H-passivated Si(110), reaction GeH2(g) + H* → GeH3* (insertion in a surface bond) at a surface Si atom, 1.25 nm² supercell; RPBE//r2SCAN+rVV10 (remark: not checked against measurements); activation energy from the adsorbed state: 0.26 eV; ETS − E(separated reactants): -0.10 eV; reverse barrier: 1.38 eV
NO on β-Mo2N(001) with both Mo and N atoms in the terminating layer; r2SCAN+rVV10//rev-vdW-DF2 (remark: the same calculation in rev-vdW-DF2 missed its lab check on binding energies); G_ads (harmonic), 10 Pa, 200 °C: -2.57 eV; G_ads (harmonic), 10 Pa, 300 °C: -2.30 eV; G_ads (harmonic), 10 Pa, 400 °C: -2.04 eV
oxygen-deficient ferroelectric o-phase ZrO2 (Pca2_1), uncompensated, O-site vacancy fraction 1.56%, 0% biaxially strained single-domain (001) film, Zr32O63 cell, axes 1 and 3 along the long axis and the fluorite-referenced polarization, respectively; r²SCAN (remark: not checked against measurements); out-of-plane d33,f of a substrate-clamped film: -4.55 pm/V
dissociative electron capture by gaseous HfOI to give HfO⁻ and atomic iodine; ωB97M-V//ωB97X-D3(BJ) (remark: not checked against measurements; includes a large, rough spin-orbit shift); thermochemical threshold at 0 K: 2.08 eV
reaction Ru(Me-amd)2* + O* → Ru(Me-amd)* + CH3NC(CH3)(O)NCH3* on Ru(10-11), Me-amd: N,N'-dimethylacetamidinate; r2SCAN+rVV10//rev-vdW-DF2 (remark: this method puts whole depositions too far uphill); reaction energy with each species adsorbed separately: 1.21 eV
low-density amorphous InGaZnO4 (5.53 g/cm³), O atom (bonded to 1 In and 3 Zn at 1.92 to 2.13 Å), defect-free quenched configuration #1; HSE06 on r2SCAN geometries (remark: such values missed their lab check; a learned potential made the glass); nuclear quadrupole coupling constant C_Q of ¹⁷O: -3.44 MHz
monoclinic hafnia, pair made of a F atom occupying an O lattice site and a Sn atom occupying a Hf lattice site, charge -1, on the O site with 3 Hf at 2.04 to 2.14 Å, atom: Sn with 6 O at 2.12 to 2.66 Å and 1 F at 2.38 Å, part of the defect; r2SCAN ΔSCF (remark: such values missed their lab check, which had only other elements); Sn 3d XPS chemical shift vs. Sn on the Hf site (q = 0): -1.93 eV; initial-state term of ΔEB(Sn 3d) (reference: Sn on the Hf site, defect charge 0): -1.81 eV; Sn 3d XPS shift due to final-state effects (referenced to tin substituting for hafnium in the 0 charge state): -0.12 eV
Ta on Mo's site beside an adatom of H in free-standing monolayer 2H-MoS2; r2SCAN+rVV10 (remark: the same atoms are lower as another defect; a lower bound, as the guest's own compounds aren't counted; not checked against measurements); neutral defect formation energy under Mo-rich conditions (Ta referenced to bcc Ta, H to H2 gas): -0.23 eV; neutral defect formation energy under S-rich conditions (Ta referenced to bcc Ta, H to H2 gas): -3.00 eV
2D SnS (monolayer, SnS prototype), under +2% uniaxial strain along the zigzag direction, armchair lattice constant fixed, relaxed from a polar initial structure; r2SCAN+rVV10 (remark: not checked against measurements); absolute Γ-point VBM position (referenced to the vacuum above): -4.985 eV; conduction band edge at a fraction 0.80 of the path from Γ to Y with respect to the vacuum level above the slab: -3.007 eV
gaseous Sn(nBu)Cl2, name: butyldichlorotin; binary-encounter-Bethe (BEB) theory on Hartree-Fock orbitals with an ωB97M-V threshold (remark: not checked against measurements); electron-impact TICS at 70 eV: 20.3 Å²; electron-impact TICS at 100 eV: 19.5 Å²; electron-impact TICS at 200 eV: 15.1 Å²; electron-impact TICS at 500 eV: 8.66 Å²; electron-impact TICS at 1000 eV: 5.20 Å²
first transition state in the aqueous cleavage of the Si-O bond of Si(OH)2-O in the ring Si(OH)2O(SiH2O)2 (a cluster model of strained SiO2) by acid hydrolysis with H3O⁺, 3 further explicit waters, etchant at 1 mol/L, associative path; at this point: Si-O forms; ωB97M-V/SMD//B3LYP-D4; Wiberg bond index (WBI) for the Si-O bond to the departing group: 0.71; net atomic charge of the silicon centre from intrinsic atomic orbitals: 1.91 e; IAO atomic charge on the departing O atom: -1.01 e; WBI of the forming Si–O bond: 0.19
HfZrO4 (space group Pc), N on O's site next to a vacancy of O, polar orthorhombic phase, Hf and Zr in alternate (001) planes, charge 0, spin 1/2, on the O site with 1 Hf and 2 Zr at a mean 2.11 Å and the O site with 2 Hf and 2 Zr at a mean 2.19 Å, about C1 symmetry, nucleus: N with 2 Zr at 2.07 to 2.23 Å and 2 Hf at 2.13 to 2.15 Å, part of the defect, 4.47 Å from the atom with the most spin; HSE; smallest-magnitude principal value of the ¹⁴N hyperfine tensor: 1.35 MHz; principal component of A(¹⁴N) with the second-largest magnitude: 1.47 MHz; A(¹⁴N) principal value (largest in magnitude): 6.79 MHz; core contribution to A_iso(¹⁴N): -1.35 MHz
the aqueous equilibrium [NbO(O2)2(H2O)2]⁻ + H2O2 ⇌ [Nb(O2)3(H2O)]⁻ + 2 H2O, ligand, in any protonation state: peroxide; LC-ωPBE-D3(BJ)/SMD//B3LYP-D4 with no outer waters (remark: not checked against measurements, and ωB97M-V/SMD's mean absolute error on binding constants is 8.1 log units); logarithm of the equilibrium constant (log_10 K) at 25 °C: 4.3
Cl at the Σ7 (111) twist grain boundary in fcc Cu, substituting for Cu, 2.58 solute atoms per nm²; PBEsol + Landauer transport (remark: the same calculation in r2SCAN missed its lab check on pure metals' clean boundaries; the solute changed the boundary's structure; may not be converged); additional specific resistance due to the solute: 0.312 fΩ m²; specific resistance: 0.417 fΩ m²; mean probability of electron backscattering at the interface: 31.7 %; area-normalized Landauer conductance: 0.7596 ×10¹⁵ S/m²
non-crystalline SiO2 with 4.1 surface OH groups per square nanometer, bis(2,4-dimethylpentadienyl)ruthenium adsorbed on a full inhibitor layer of (dimethylamino)trimethylsilane (bound by SiMe3(NMe2) + H* → SiC3H9* + C2H7N; 2.8 per nm²), less one molecule per cell,, in-plane cell area 1.45 nm², pressure of the gas 10 Pa; transition-state theory on HSE06-D3(BJ)//r2SCAN+rVV10 (remark: not checked against measurements; one patch of a glass that a learned potential made; the slab has a lower form; with estimated vibrations); log10 of the equilibrium fractional coverage by the intact molecule at 250 °C, ignoring reactions: -8.0
gas-phase dissociative electron attachment e⁻ + CH2=CHCN → C2H3 + CN⁻, parent molecule: acrylonitrile; ωB97M-V//ωB97X-D3(BJ) (remark: not checked against measurements); thermochemical threshold at 0 K: 1.72 eV